{"compound": "a-InGaZnO (In:Ga:Zn = 1:3:6)", "system": "Ga atom (neighbours O at 1.81, 1.81 and 1.81 Å; nearest metal Ga at 2.73 Å; 1.76 Å from the defect) at an O vacancy (charge +1; the missing O was bonded to 2 Ga and 1 Zn; nearest metals Ga at 1.6 Å, Ga at 1.8 Å, Zn at 2.5 Å, Ga at 3.4 Å and Zn at 3.5 Å)", "method": "r²SCAN", "remark": "not checked against measurements; a learned potential made the glass; this method's Ga and In couplings were 30 to 70% too small in two measured radicals; the isotropic part lacks core polarization; this form is never the stable one in HSE06", "isotropic ⁶⁹Ga hyperfine interaction A_iso [MHz]": 460, "⁶⁹Ga hyperfine tensor principal component with the smallest absolute value [MHz]": 407, "intermediate-magnitude principal value of the ⁶⁹Ga hyperfine tensor [MHz]": 409, "principal ⁶⁹Ga hyperfine coupling constant of largest magnitude [MHz]": 566}
{"compound": "am-InGaZnO₄", "system": "Ga atom (neighbours O at 1.80, 1.87, 1.87 and 1.89 Å; nearest metal Ga at 3.12 Å; 3.16 Å from the defect) at interstitial H (charge 0; as H on metal; nearest metals Zn at 1.9 Å, In at 2.7 Å, Ga at 2.9 Å, Ga at 3.2 Å and In at 3.2 Å)", "method": "LAK on r2SCAN geometries", "remark": "a learned potential made the glass; the structure isn't a minimum in HSE06; the isotropic part lacks core polarization; this form is never the stable one in HSE06", "isotropic ⁶⁹Ga hyperfine interaction A_iso [MHz]": -27.9, "⁶⁹Ga hyperfine tensor principal component with the smallest absolute value [MHz]": -26.3, "intermediate-magnitude principal value of the ⁶⁹Ga hyperfine tensor [MHz]": -28.6, "principal ⁶⁹Ga hyperfine coupling constant of largest magnitude [MHz]": -28.7}